Computed values

crystal; system; functional; lowest vibrational frequency in the harmonic approximation [cm⁻¹]
gaseous W(C2HF6P)(CO)5 (C2HF6P has SMILES FC(F)(F)PC(F)(F)F); derived from the crystal (space group P-1, 2 formula units per primitive cell); rev-vdW-DF2; 5
gaseous In2(mmp)2(Me)4; derived from the crystal (space group P21/c, 2 formula units per primitive cell); rev-vdW-DF2; 23
gaseous Al2I6; derived from the crystal (space group P21/c, 2 formula units per primitive cell); rev-vdW-DF2; 9